Calculated properties

Task: estimate the HSE06 hybrid DFT result for NiPtF6 in No. 148 ((10-10) biaxial strain, ε = +0.75%).
Answer: calculated E_gap 4.4 eV